DFT results

bixbyite indium sesquioxide, H in an interstitial position, charge +1, atom: In with 6 O at 2.08 to 2.68 Å, 3.7 Å from the defect | r2SCAN meta-GGA | Bader charge of In (ground state): 1.92 e | change in the Bader charge of In (from the perfect crystal): -0.01 e